Within r2SCAN-D4//ωB97X-D3(BJ), the gas-phase dissociative electron attachment e⁻ + CHClI2 → CHClI + I⁻ (remark: not checked against measurements) is found to have an E<sub>th</sub> (thermochemical, 0 K) of -1.31 eV.